Relaxed structures from a DFT study of Al on Ga's site next to a vacancy of Ga in InGaZnO4 (P2/m)

They can include metastable forms and reference structures, such as a clean host or a free molecule. Learned potentials proposed many of the starting structures, and made any amorphous part.

A periodic cell (AlGa22In24O96Zn24, charge -2, net moment 1 μB), relaxed in HSE06:
167
Lattice="-6.6269 -7.6318 8.5523 -6.6422 7.5823 -8.6074 -3.3892 -9.5682 -8.6349" pbc="T T T"
Zn -9.998 -1.97 -17.103
O -9.953 -2.242 -15.118
Ga -8.351 -2.945 -14.73
O -13.324 -5.784 -12.826
O -6.71 -5.768 -12.8
O -8.342 -2.936 -12.78
O -9.986 -5.755 -12.698
O -11.661 -2.924 -12.676
O -8.321 2.819 -12.678
O -10.041 -0.062 -12.631
In -11.669 -4.825 -11.689
In -8.356 -4.813 -11.67
In -6.695 -1.959 -11.667
In -10.009 -1.936 -11.712
In -8.389 0.874 -11.719
O -11.66 -6.737 -10.705
O -6.704 -3.877 -10.652
O -8.356 -6.718 -10.554
O -10.001 -3.857 -10.552
O -8.33 -1.044 -10.638
Zn -11.681 -6.759 -8.706
Zn -5.012 -6.732 -8.652
Zn -6.696 -3.854 -8.683
Zn -8.346 -0.998 -8.682
Ga -6.733 -9.6 -8.619
Ga -8.364 -6.736 -8.615
Ga -10.031 -3.875 -8.617
Ga -5.034 -0.981 -8.596
Ga -6.691 1.865 -8.616
O -13.332 -7.8 -8.542
Ga -14.986 -6.76 -8.53
O -6.748 -7.71 -8.388
O -8.404 -4.846 -8.398
O -10.066 -1.992 -8.381
O -6.719 3.738 -8.407
O -9.954 -7.671 -8.336
O -11.626 -4.808 -8.323
O -6.625 -1.916 -8.28
O -8.286 0.943 -8.277
O -5.008 -4.789 -8.189
O -14.824 -6.66 -6.667
O -13.374 -9.665 -6.491
O -8.41 -6.747 -6.463
O -10.049 -3.902 -6.46
O -9.951 -9.558 -6.352
O -6.752 -9.621 -6.448
O -11.593 -6.716 -6.372
O -5.193 -6.436 -6.383
O -13.251 -3.827 -6.357
O -3.464 -3.835 -6.394
O -11.698 -1.008 -6.439
O -5.051 -0.981 -6.429
O -6.699 1.861 -6.438
O -8.36 4.677 -6.445
O -6.591 -3.77 -6.308
O -8.27 -0.947 -6.334
O -9.936 1.886 -6.318
O -4.882 4.729 -6.332
Ga -10 -7.677 -6.16
Ga -11.662 -4.836 -6.178
Zn -11.673 -10.557 -6.109
Ga -8.348 -10.539 -6.146
Zn -5.007 -10.51 -6.055
Zn -13.374 -7.717 -6.107
Zn -6.716 -7.691 -6.068
Zn -8.32 -4.803 -6.09
Al -5.026 -4.657 -6.115
Zn -9.998 -1.956 -6.081
Ga -6.654 -1.899 -6.14
Ga -8.303 0.942 -6.142
Zn -6.632 3.813 -6.055
Zn -3.34 -1.905 -6.029
Zn -4.992 0.955 -6.049
O -5.014 -4.776 -4.265
O -8.359 -10.538 -4.199
O -9.996 -7.682 -4.215
O -11.652 -4.839 -4.234
O -13.294 -1.967 -4.206
O -6.651 -1.924 -4.199
O -8.291 0.932 -4.205
O -11.646 -10.526 -4.115
O -13.291 -7.686 -4.114
O -6.656 -7.648 -4.099
O -8.298 -4.8 -4.105
O -9.96 -1.948 -4.1
O -4.964 0.959 -4.064
O -9.98 -13.426 -4.023
O -3.309 -1.889 -4.044
O -11.628 0.934 -3.994
In -11.671 -12.446 -3.132
In -8.34 -12.428 -3.055
In -10.007 -9.58 -3.099
In -6.676 -9.564 -3.076
In -11.665 -6.728 -3.117
In -8.325 -6.716 -3.095
In -4.989 -6.708 -3.063
In -13.308 -3.881 -3.117
In -9.98 -3.868 -3.12
In -6.652 -3.852 -3.101
In -3.343 -3.825 -3.082
In -8.301 -0.992 -3.111
In -4.988 -0.964 -3.063
In -9.936 1.876 -3.052
In -6.63 1.891 -3.069
In -3.316 1.897 -3.053
In -11.624 -1.011 -3.036
In -1.663 -0.96 -2.991
O -11.771 -14.312 -2.089
O -6.695 -11.466 -2.075
O -8.362 -8.631 -2.092
O -10.006 -5.784 -2.113
O -11.645 -2.973 -2.113
O -5.026 -2.892 -2.085
O -6.662 -0.036 -2.08
O -8.217 -14.263 -1.959
O -10.056 -11.463 -1.97
O -11.647 -8.622 -1.979
O -13.318 -5.789 -1.999
O -6.651 -5.751 -1.985
O -3.381 -5.682 -2.039
O -8.303 -2.908 -1.987
O -9.898 -0.063 -2.009
O -5.067 -8.629 -1.912
O -1.686 -2.892 -1.934
O -3.36 0.006 -1.928
O -9.944 -15.239 -0.217
Zn -6.705 -11.464 -0.08
Zn -8.329 -8.608 -0.1
Zn -9.958 -5.771 -0.126
Zn -3.359 -5.725 -0.073
Zn -11.606 -2.924 -0.115
Zn -4.995 -2.89 -0.091
Ga -9.924 -0.077 -0.054
Zn -6.631 -0.032 -0.095
Ga -10.032 -11.471 -0.029
Ga -5.043 -8.602 0.003
Ga -6.669 -5.763 -0.021
Ga -8.296 -2.923 -0.042
Ga -1.698 -2.87 0.019
O -8.437 -12.381 0.103
O -11.475 -1.017 0.144
O -1.776 -1.01 0.149
O -10.059 -9.587 0.175
O -11.696 -6.731 0.156
O -8.262 -6.679 0.248
O -5.065 -6.722 0.181
O -6.696 -3.889 0.158
O -8.313 -1.054 0.185
O -6.638 -9.523 0.324
O -9.882 -3.848 0.276
O -3.303 -3.795 0.328
O -4.943 -0.958 0.316
O -6.695 -5.77 2.15
O -8.304 -2.938 2.172
O -8.254 -8.547 2.266
O -9.873 -5.73 2.264
O -4.937 -2.85 2.294
Ga -9.911 -3.847 2.443
Zn -8.369 -12.455 2.496
Ga -6.644 -9.541 2.467
Ga -8.269 -6.684 2.544
Ga -3.31 -3.809 2.485
Zn -5.007 -6.673 2.641
Zn -6.624 -3.861 2.634
O -8.276 -6.684 4.462
In -6.585 -5.721 5.851
O -6.653 -7.731 6.581

A periodic cell (AlGa22In24O96Zn24, charge -3), relaxed in HSE06:
167
Lattice="-6.6269 -7.6318 8.5523 -6.6422 7.5823 -8.6074 -3.3892 -9.5682 -8.6349" pbc="T T T"
Zn -9.99 -1.93 -17.103
O -9.954 -2.238 -15.134
Ga -8.349 -2.939 -14.749
O -13.319 -5.782 -12.837
O -6.694 -5.776 -12.783
O -8.345 -2.928 -12.801
O -9.989 -5.751 -12.717
O -11.654 -2.915 -12.691
O -8.319 2.801 -12.673
O -10.011 -0.065 -12.618
In -11.665 -4.819 -11.706
In -8.356 -4.813 -11.689
In -6.695 -1.96 -11.678
In -10.005 -1.936 -11.713
In -8.386 0.872 -11.678
O -11.654 -6.732 -10.719
O -6.734 -3.861 -10.67
O -8.384 -6.708 -10.573
O -5.141 -6.689 -10.584
O -10.006 -3.852 -10.565
O -8.322 -1.053 -10.628
Zn -11.702 -6.763 -8.717
Zn -6.694 -3.847 -8.684
Zn -8.347 -1 -8.675
O -13.382 -7.775 -8.605
Al -14.95 -6.734 -8.588
Ga -8.371 -6.749 -8.618
Ga -10.031 -3.884 -8.63
Ga -5.023 -0.986 -8.606
Ga -6.686 1.863 -8.604
O -6.804 -7.75 -8.486
Zn -4.964 -6.716 -8.484
O -8.417 -4.853 -8.419
O -4.971 -4.678 -8.395
O -10.07 -1.998 -8.379
O -6.716 3.741 -8.4
O -9.981 -7.675 -8.346
O -11.63 -4.81 -8.332
O -6.624 -1.891 -8.284
O -8.288 0.946 -8.275
O -14.798 -6.648 -6.785
O -13.373 -9.643 -6.506
O -6.757 -9.613 -6.459
O -8.42 -6.76 -6.477
O -5.216 -6.533 -6.513
O -10.056 -3.911 -6.459
O -8.362 4.683 -6.452
O -11.611 -6.721 -6.381
O -3.409 -3.859 -6.438
O -13.261 -3.836 -6.363
O -6.638 -3.774 -6.35
O -11.701 -1.011 -6.431
O -5.045 -0.991 -6.42
O -6.696 1.857 -6.44
O -9.962 -9.558 -6.347
O -8.273 -0.949 -6.334
O -9.941 1.884 -6.318
O -4.872 4.73 -6.326
Ga -8.347 -10.533 -6.161
Ga -10.008 -7.676 -6.175
Ga -11.669 -4.841 -6.188
Ga -6.651 -1.913 -6.155
Zn -11.681 -10.556 -6.105
Zn -5.015 -10.489 -6.071
Zn -13.408 -7.701 -6.104
Zn -6.661 -7.664 -6.07
Zn -8.322 -4.825 -6.099
Ga -5.022 -4.785 -6.15
Zn -9.999 -1.965 -6.088
Ga -8.305 0.939 -6.146
Zn -6.631 3.817 -6.069
Zn -3.336 -1.935 -6.048
Zn -4.984 0.946 -6.044
O -8.342 -10.531 -4.222
O -10.006 -7.671 -4.225
O -11.658 -4.841 -4.238
O -5.015 -4.769 -4.195
O -13.294 -1.973 -4.208
O -6.655 -1.932 -4.207
O -8.292 0.932 -4.211
O -11.654 -10.54 -4.116
O -13.301 -7.679 -4.117
O -6.674 -7.653 -4.078
O -8.303 -4.8 -4.103
O -9.964 -1.949 -4.105
O -3.305 -1.912 -4.059
O -4.953 0.963 -4.063
O -9.985 -13.434 -3.993
O -11.637 0.944 -3.978
In -11.664 -12.449 -3.053
In -8.329 -12.419 -3.065
In -10.001 -9.571 -3.139
In -6.674 -9.557 -3.086
In -11.666 -6.729 -3.119
In -8.325 -6.715 -3.089
In -4.988 -6.709 -3.109
In -13.311 -3.884 -3.121
In -9.982 -3.869 -3.124
In -6.654 -3.853 -3.085
In -3.347 -3.831 -3.071
In -8.3 -0.995 -3.119
In -4.987 -0.971 -3.087
In -9.934 1.879 -3.051
In -6.626 1.893 -3.08
In -11.629 -1.007 -3.042
In -1.667 -0.963 -2.999
In -3.308 1.897 -2.992
O -6.677 -11.454 -2.089
O -8.369 -8.631 -2.098
O -10.012 -5.782 -2.112
O -11.647 -2.972 -2.117
O -5.028 -2.878 -2.074
O -6.663 -0.039 -2.092
O -9.997 -11.419 -2.023
O -11.645 -8.62 -1.99
O -13.312 -5.789 -1.988
O -6.652 -5.754 -1.978
O -3.382 -5.689 -2.025
O -8.308 -2.904 -1.986
O -9.897 -0.069 -2.016
O -8.173 -14.237 -1.946
O -5.061 -8.625 -1.915
O -1.683 -2.899 -1.933
O -3.368 -0.037 -1.945
O -9.844 -15.202 -0.259
Ga -9.996 -11.456 -0.073
Zn -6.715 -11.475 -0.092
Zn -8.321 -8.598 -0.111
Zn -9.955 -5.769 -0.12
Zn -3.368 -5.726 -0.065
Zn -11.602 -2.921 -0.121
Zn -5.004 -2.894 -0.087
Ga -9.932 -0.057 -0.061
Zn -6.636 -0.033 -0.108
O -8.425 -12.436 0.015
Ga -5.045 -8.603 -0.004
Ga -6.672 -5.763 -0.023
Ga -8.302 -2.919 -0.035
Ga -1.698 -2.86 0.021
Ga -3.36 -0.036 0.008
O -1.779 -1.003 0.145
O -10.036 -9.567 0.174
O -11.691 -6.735 0.159
O -8.262 -6.677 0.241
O -5.072 -6.726 0.199
O -6.704 -3.89 0.153
O -11.471 -1.017 0.15
O -8.323 -1.046 0.181
O -6.638 -9.53 0.321
O -9.886 -3.846 0.269
O -3.304 -3.793 0.33
O -4.96 -0.968 0.324
O -6.704 -5.766 2.161
O -8.304 -2.938 2.163
O -8.25 -8.543 2.273
O -9.869 -5.729 2.257
O -4.947 -2.856 2.298
Zn -8.37 -12.497 2.503
Ga -6.649 -9.546 2.462
Ga -9.905 -3.849 2.469
Ga -3.313 -3.805 2.478
Ga -8.272 -6.685 2.574
Zn -5.019 -6.673 2.655
Zn -6.633 -3.862 2.672
O -8.29 -6.688 4.479
In -6.575 -5.703 5.941
O -6.656 -7.743 6.589
